DFT results

| Compound | Space group | System | Theory | Remark | Result |
|---|---|---|---|---|---|
| Rb2TcBr2I4 | C2/m, no. 12 | - | r2SCAN meta-GGA | - | volume 37.3 Å³ per atom |
| thallium gallium disulfide (TlGaS2) | I222, no. 23 | - | DFT (PBEsol) | - | mean electron effective mass 0.31 electron masses |
| Ba3Mg2Cu2Sb4 | P-3m1, no. 164 | - | HSE06 hybrid DFT | - | calculated widest gap near the Fermi level 0.741 eV; calculated gap between filled and empty levels 0.741 eV |
| Sn6SiO8 | F-43m, no. 216 | Si-site vanadium, 1 out of 4 | r²SCAN+rVV10 | doubtful: a missing or small moment may come from starting with too little spin, or none | substitution energy 1.96 eV |
| ordered In0.625Ga0.375P | R3m, no. 160 | Al_Ga defect (site 1 of 3), Al doping level: 11.1% | r2SCAN meta-GGA | - | calculated widest gap near the Fermi level 1.043 eV; calculated gap between filled and empty levels 1.043 eV |
| Y2Pt2Sn | P4/mbm, no. 127 | Ni_Pt defect, 1 out of 12 | BEEF-vdW | doubtful: it includes the strain energy of another functional's geometry | substitution energy 1.28 eV |
| lithium aluminum molybdate (LiAlMo2O8) | P-1, no. 2 | Ta_Mo defect (site 1 of 2), 1 out of 8 | r2SCAN meta-GGA | - | substitution energy -0.48 eV |
| PtCu6 | R-3m, no. 166 | Ag_Pt defect, 1 out of 4 | r2SCAN meta-GGA | - | density of states within about 0.4 eV of the Fermi level 0.287 states/eV per atom |
| (110) In2V2O7 surface | C2/m, no. 12 | slab thickness = 15.4 Å | DFT (PBEsol) | - | surface energy 0.82 J/m² |
| V6CrOsRu4 | Immm, no. 71 | - | DFT (PBEsol) | - | volume 12.9 Å³ per atom |
| HgIn2PbCl4 | C2/m, no. 12 | - | LAK | doubtful: it includes the strain energy of another functional's geometry | formation energy -1.15 eV per atom |
| (11-20) CuGeAsSe surface | R3m, no. 160 | slab thickness = 3.9 Å | r²SCAN+SOC | doubtful: it includes the strain energy of another functional's geometry | surface energy 0.44 J/m² |